The band of the C-C stretch of CH3 bonded to C (mixed with the rock of CH3 bonded to C; skeletal bend at C bonded to three C and O; the higher in wavenumber of 2 such; 2 modes per cell) at the reacting site after the step O-HfCl3* + tBuOH → O-HfCl2(OtBu)* + HCl (earlier: HfCl4 binds at O-H and loses Cl as HCl) on Q³ α-cristobalite SiO₂(101) surface (4.9 SiOH nm⁻²) (simulation cell of 1.6 nm²) was studied in DFT (PBEsol) (remark: not checked against measurements; the product may have lower forms), where its infrared intensity (per cell, field normal to the surface) equals 5.5 km/mol.